Calculated properties

crystal	case	functional	remark	result
Pca2_1 Hf$_{0.5}$Zr$_{0.5}$O$_2$ (011) slab in vacuum (8 cation layers)	[001] polar axis, layer-by-layer Hf/Zr ordering, O → 2 F exchange on both faces (1 per face per 37 Å²), faces assigned by as-cut polarity	LDA on r2SCAN+rVV10 geometries	not checked against measurements; the film left that phase as it relaxed, and what it became depends on the search; rough, as the bare film leaves this phase	E(products) − E(reactants) per O replaced by 2 F when the clean slab reacts with HF and liberates H$_2$O -2.274 eV
Pca2_1 ZrO$_2$ (001) slab in vacuum (6 cation layers)	1×2 slab, polar c axis, 3 added F⁻ at the positive face and as many F on O sites at the negative face per 53 Å² cell	r2SCAN+rVV10	not checked against measurements; includes the effect of the field from its faces' net charge; rough, as the bare film leaves this phase	total-energy change from the pristine slab per charge pair introduced at the surfaces, with HF as reactant and H$_2$O as product (negative = exothermic) -2.841 eV
a free-standing (001) film of 6 cation layers cut from polar orthorhombic (Pca21) HfO2	polar axis c, 1×2 cell, with 3 × (F⁻ added on the positive face and O replaced by F on the negative face) per 52 Å² cell	PBEsol on r2SCAN+rVV10 geometries	not checked against measurements; includes the effect of the field from its faces' net charge; it may have no barrier to the lower form; rough, as the bare film leaves this phase; only metastable	total-energy change from the pristine slab per charge pair introduced at the surfaces, with HF as reactant and H$_2$O as product (negative = exothermic) -2.064 eV
free-standing wz-AlN(0001) (bulk space group P6_3mc, thickness of 2 cation layers)	2×2 cell, with 1 × (N³⁻ added on the positive face and N³⁻ taken off on the negative face) per 33 Å² cell, faces named by its polarization as cut	r2SCAN on r2SCAN+rVV10 geometries	not checked against measurements; unsure, as the film's gap is nearly or fully closed in r2SCAN+rVV10; the film left that phase as it relaxed, and what it became depends on the search; the phase may yet survive in DFT; rough, as the bare film leaves this phase	energy change relative to the bare film per pair of surface charges added (negative = favorable) 7.586 eV
free-standing wz-ZnO(0001) (bulk space group P6_3mc, thickness of 6 cation layers)	cell: 2×2, cell area: 36 Å², adsorbates per cell: 2 × (F⁻ on positive face + H⁺ on negative face)	PBEsol on r2SCAN+rVV10 geometries	not checked against measurements; rough, as the bare film leaves this phase	HF uptake energy of the bare film, normalised to the number of charge pairs placed on its faces (negative if favourable) -2.825 eV